Calculated properties

Formula  Case  Theory  Remark  Result
third transition state in the aqueous cleavage of the Hf-O bond of Hf(OH)3-OAl(OH)2(H2O) (a cluster model of doped or mixed HfO2) by HF2⁻  3 further explicit waters, etchant at 1 mol/L, a path on which the metal first binds the new group; at this point: Hf-O breaks  B3LYP-D4/C-PCM  -  d(Hf–O) for the bond to the leaving group 3.441 angstrom; imaginary frequency magnitude 91 cm-1
gas-phase dissociative ionization e⁻ + Rh(iPr-amd)(CO) → Rh(CO)⁺ + iPr-amd + 2 e⁻  iPr-amd: N,N'-diisopropylacetamidinato  ωB97M-V//ωB97X-D3(BJ)  not checked against measurements  0 K thermochemical threshold energy 10.82 eV
the gas-phase dissociative ionization e⁻ + Mg(SH)2 → Mg(SH) + SH⁺ + 2 e⁻  -  ωB97M-V//ωB97X-D3(BJ)  not checked against measurements  0 K thermochemical threshold energy 14.01 eV
Sr₃Ti₂O₇ in the Ruddlesden-Popper structure  pseudomorphic (001) layer, equibiaxial strain -1%, crystal symmetry I4/mmm  PBEsol  not checked against measurements  frequency of the lowest optical mode at Γ in the 24-atom cell without LO-TO splitting 39 cm-1; highest Γ-point optical phonon frequency (24-atom cell, without LO-TO splitting) 841 cm-1